Within r²SCAN+rVV10, the reaction Si3H8(g) + H* → Si2H5* + SiH4(g) (exchange with a surface group; the molecule's Si atom gives one of its own H atoms to the leaving group, and takes the surface's) at a surface Ge atom on H-covered Ge(110) (1.36 nm² cell) is found to have a bond distance of the new Si-Ge bond in the product state of 2.39 Å and a bond distance of the new Si-H bond in the product state of 1.49 Å.

Within r²SCAN+rVV10, the reaction Cl* + Si2H6 → SiH3* + SiH3Cl on Si0.5Ge0.5(100)-(2×1), with one Cl on each dimer atom (1.22 nm² cell) (remark: one random arrangement of the alloy) is found to have a product-state length of the newly formed Si–Ge bond of 2.39 Å.